Simulation summary

DFT-HSE06 predicts that Lu4S4TeSe [C2/m] (remark: doubtful: it includes the strain energy of another functional's geometry) has an E_mix (ref. Lu2S2Se and Lu2S2Te, both Immm) of 12.29 meV atom⁻¹.